First-principles data

Compound & Case & Method & Remark & Result \\
\hline
amorphous In-Ga-Zn-O (In:Ga:Zn = 1:1:2) & nearest metal to an H on metal at interstitial H (charge -1) & LAK ΔSCF on r2SCAN geometries & not checked against measurements; a learned potential made the glass; without the cell's charged background, about 0.2 eV higher per unit of positive charge; some sites include a lasting rearrangement of the glass; most sites probably have a lower form & ΔE$_B$(Ga 2p) relative to the Ga average in the defect-free film (mean of 9 sites where the atom is Ga) -0.11 eV; minimum Ga 2p core-level binding-energy shift over 9 Ga sites (relative to the Ga mean in the defect-free film) -0.36 eV; ΔBE(Ga 2p) relative to the Ga mean in the defect-free film (max of 9 Ga sites) 0.18 eV; mean core-level binding-energy shift ΔE$_B$ of Ga 2p (4 sites bonded to 3 O and 1 H, zero at the Ga average of the defect-free film) -0.16 eV; mean core-level binding-energy shift ΔE$_B$ of Ga 2p (4 sites bonded to 4 O and 1 H, zero at the Ga average of the defect-free film) -0.09 eV; ΔE$_B$(Zn 2p) relative to the Zn average in the defect-free film (mean of 22 sites where the atom is Zn) -0.08 eV \\
amorphous In-Ga-Zn-O (In:Ga:Zn = 1:4:1) & Ga atom (with a share of the trapped electrons; neighbours O at 1.94, 1.94, 1.95 and 2.22 Å; nearest metal Ga at 2.42 Å; 1.72 Å from the defect) at an O vacancy (charge 0; the missing O was bonded to 3 Ga; nearest metals Ga at 1.2 Å, Ga at 1.7 Å, Ga at 3.0 Å, Zn at 3.1 Å and Ga at 3.5 Å) & r2SCAN ΔSCF & not checked against measurements; a learned potential made the glass & Ga 2p binding energy relative to the average for gallium in the defect-free film -0.67 eV \\
amorphous In-Ga-Zn-O (In:Ga:Zn = 1:1:4) & metal with a share of the trapped electrons at an O vacancy holding one H (charge -1; with two electrons trapped on metals) & r2SCAN ΔSCF & not checked against measurements; a learned potential made the glass; without the cell's charged background, about 0.2 eV higher per unit of positive charge; some sites may ionize in a larger cell; some sites include a lasting rearrangement of the glass; most sites are probably less stable than at charge +1 & ΔE$_B$(Ga 2p) relative to the Ga average in the defect-free film (mean of 7 sites where the atom is Ga) -0.52 eV; minimum Ga 2p core-level binding-energy shift over 7 Ga sites (relative to the Ga mean in the defect-free film) -1.26 eV; ΔBE(Ga 2p) relative to the Ga mean in the defect-free film (max of 7 Ga sites) 0.06 eV \\
amorphous InGa$_3$Zn$_2$O$_8$ capped with amorphous Al$_2$O$_3$ & Ga atom (bonded to 5 O at 1.86 to 2.04 Å; 2.8 Å from the defect's centre; 1.0 Å into the amorphous InGa3Zn2O8 from the interface) at interstitial O (charge 0; 0.9 Å into the amorphous InGa3Zn2O8 from the interface) in a stack & r2SCAN ΔSCF on HSE06 geometries & atoms' shifts narrowly missed their lab check; one small model of the interface & defect-induced shift in the Ga 2p binding energy of the same atom 0.16 eV \\
InGaZnO$_4$ quenched into the amorphous state at 3 K ps⁻¹ & nearest metal to an H on metal at an O vacancy holding one H (charge +1) & r2SCAN ΔSCF & not checked against measurements; a learned potential made the glass; without the cell's charged background, about 0.2 eV higher per unit of positive charge; some sites include a lasting rearrangement of the glass & ΔE$_B$(Ga 2p) relative to the Ga average in the defect-free film (mean of 10 sites where the atom is Ga) 0.22 eV; minimum Ga 2p core-level binding-energy shift over 10 Ga sites (relative to the Ga mean in the defect-free film) -0.07 eV; ΔBE(Ga 2p) relative to the Ga mean in the defect-free film (max of 10 Ga sites) 0.62 eV \\
amorphous In-Ga mixed oxide with a molar In-to-Ga ratio of 1:5 & Ga atom (neighbours O at 1.83, 1.90, 2.12 and 2.24 Å; H at 1.58 Å; nearest metal Ga at 2.88 Å; 1.58 Å from the defect) at an O vacancy holding two H (charge +2; as one H on metal and a hydroxyl; the missing O was bonded to 3 Ga; nearest metals Ga at 1.9 Å, Ga at 2.2 Å, Ga at 2.3 Å, In at 3.5 Å and Ga at 3.7 Å) & HSE06 ΔSCF on r2SCAN geometries & not checked against measurements; a learned potential made the glass; without the cell's charged background, about 0.2 eV higher per unit of positive charge & Ga 2p binding energy relative to the average for gallium in the defect-free film 0.17 eV \\
amorphous In-Ga mixed oxide with a molar In-to-Ga ratio of 1:1 & metal with a share of the trapped electrons at an O vacancy (charge 0) & HSE06 ΔSCF on r2SCAN geometries & not checked against measurements; a learned potential made the glass; some sites may ionize in a larger cell; some sites aren't minima in HSE06; some sites include a lasting rearrangement of the glass & ΔE$_B$(Ga 2p) relative to the Ga average in the defect-free film (mean of 30 sites where the atom is Ga) -0.49 eV; minimum Ga 2p core-level binding-energy shift over 30 Ga sites (relative to the Ga mean in the defect-free film) -1.11 eV; ΔBE(Ga 2p) relative to the Ga mean in the defect-free film (max of 30 Ga sites) -0.11 eV; 1-standard-deviation spread of the Ga 2p XPS chemical shift over the 30 sites at which that atom is gallium 0.25 eV; Ga 2p core-level shift (CLS) averaged over the 24 sites with 3 O as bonded neighbours and referenced to the mean Ga binding energy in the defect-free film -0.47 eV; Ga 2p core-level shift (CLS) averaged over the 6 sites with 4 O as bonded neighbours and referenced to the mean Ga binding energy in the defect-free film -0.55 eV \\
Ga$_2$O$_3$ with an amorphous structure & Ga atom (with a share of the trapped electrons; neighbours O at 1.95, 1.97, 1.99 and 2.04 Å; nearest metal Ga at 2.44 Å; 2.59 Å from the defect) at interstitial H (charge -1; as a hydroxyl; nearest metals Ga at 2.4 Å, Ga at 2.6 Å, Ga at 3.0 Å, Ga at 3.4 Å and Ga at 3.4 Å) & r2SCAN ΔSCF & not checked against measurements; a learned potential made the glass; metals trap two of the electrons; includes a lasting rearrangement of the glass; without the cell's charged background, about 0.2 eV higher per unit of positive charge & Ga 2p binding energy relative to the average for gallium in the defect-free film -0.29 eV \\
amorphous In-Ga-Zn-O (In:Ga:Zn = 1:3:6) & Ga atom (neighbours O at 1.82, 1.83 and 1.90 Å; H at 1.70 Å; nearest metal Zn at 3.08 Å; 1.7 Å from the defect) at an O vacancy holding one H (charge +1; as H on metal; the missing O was bonded to 1 Ga and 2 Zn; nearest metals Zn at 1.8 Å, Ga at 1.8 Å, Ga at 2.8 Å, Zn at 2.9 Å and Zn at 3.4 Å) & r2SCAN ΔSCF & not checked against measurements; a learned potential made the glass; without the cell's charged background, about 0.2 eV higher per unit of positive charge & Ga 2p binding energy relative to the average for gallium in the defect-free film -0.14 eV \\
amorphous In-Ga-Zn oxide (In:Ga:Zn = 3:2:1) & metal with a share of the trapped electrons at interstitial H (charge -1; with two electrons trapped on metals) & HSE06 ΔSCF on r2SCAN geometries & not checked against measurements; a learned potential made the glass; without the cell's charged background, about 0.2 eV higher per unit of positive charge; most sites may ionize in a larger cell; some sites aren't minima in HSE06; some sites include a lasting rearrangement of the glass; most sites are probably less stable than at charge +1 & ΔE$_B$(Ga 2p) relative to the Ga average in the defect-free film (mean of 5 sites where the atom is Ga) -0.87 eV; minimum Ga 2p core-level binding-energy shift over 5 Ga sites (relative to the Ga mean in the defect-free film) -1.56 eV; ΔBE(Ga 2p) relative to the Ga mean in the defect-free film (max of 5 Ga sites) -0.44 eV \\
amorphous Ga-Zn mixed oxide with a molar Ga-to-Zn ratio of 5:1 & Ga atom (with a share of the trapped electrons; neighbours O at 1.90, 1.93 and 1.95 Å; nearest metal Ga at 2.41 Å; 3.92 Å from the defect) at interstitial H (charge -1; as a hydroxyl; nearest metals Zn at 2.5 Å, Ga at 2.5 Å, Ga at 2.6 Å, Ga at 2.6 Å and Ga at 2.8 Å) & r2SCAN ΔSCF & not checked against measurements; a learned potential made the glass; metals trap two of the electrons; without the cell's charged background, about 0.2 eV higher per unit of positive charge & Ga 2p binding energy relative to the average for gallium in the defect-free film -0.32 eV \\
amorphous In$_3$GaZn$_2$O$_8$ capped with amorphous Al$_2$O$_3$ & Ga atom (bonded to 4 O at 1.85 to 1.92 Å; 2.8 Å from the defect's centre; 1.2 Å into the amorphous In3GaZn2O8 from the interface) at an O vacancy with added H (charge +1; 0.8 Å into the amorphous In3GaZn2O8 from the interface) in a stack & PBEsol ΔSCF on HSE06 geometries & atoms' shifts narrowly missed their lab check; one small model of the interface & Ga 2p core-level shift with respect to the mean binding energy in the interior of a-In$_3$GaZn$_2$O$_8$ without the defect 0.73 eV; Ga 2p binding energy shift due to initial-state effects, relative to the line averaged over the interior of the amorphous In$_3$GaZn$_2$O$_8$ before the defect is introduced 0.74 eV; core-hole screening part of the gallium 2p XPS peak shift from the mean position inside the defect-free amorphous In$_3$GaZn$_2$O$_8$ layer -0.01 eV \\